compound, symmetry, system, method, remark, isotropic ³¹P hyperfine coupling a [MHz], axial ³¹P hyperfine coupling b (A∥ = a + 2b) [MHz]
zinc-blende GaP, F-43m, "N on P's site next to interstitial H, charge 0, spin 1/2, about C3v symmetry, nucleus: P with 4 Ga at 2.36 Å, 9.97 Å from the atom with the most spin, mean of 3 alike", hybrid DFT (HSE06), the isotropic part lacks core polarization, 5.04, 0.14
ZB InP, -, "In antisite on the P site, charge +3, spin 1/2, about Cs symmetry, nucleus: P with 4 In at 2.49 to 2.57 Å, 4.51 Å from the atom with the most spin, mean of 2 alike", r²SCAN on HSE06 geometries, this charge is never the stable one; the isotropic part lacks core polarization, 44.4, 18.0
Si2N2O, Cmc21, "P on Si's site next to P on Si's site, charge +1, spin 1/2, about C1 symmetry, nucleus: P with 3 N at 1.66 to 1.67 Å, part of the defect and with the most spin", PBEsol on HSE06 geometries, this charge is never the stable one; the isotropic part lacks core polarization; in a test radical the isotropic part was over 25% off the all-electron value, 3310, 153
4H-SiC, -, "complex of a P substitutional on C and a B substitutional on C, 4H polytype, charge +1, spin 1/2, on the quasi-cubic site of C and the quasi-cubic site of C, about C1 symmetry, nucleus: P with 4 Si at 2.15 to 2.17 Å, part of the defect, 3.02 Å from the atom with the most spin", hybrid DFT (HSE06), the isotropic part lacks core polarization, 79.7, 38.7
zinc-blende SiGe, F-43m, "P on Ge's site next to Sb on Si's site, an ordered alloy, charge +1, spin 1/2, about C3v symmetry, nucleus: P with 3 Si at 2.29 Å and 1 Sb at 2.76 Å, part of the defect and with the most spin", hybrid DFT (HSE06), the isotropic part lacks core polarization, 552, 81.1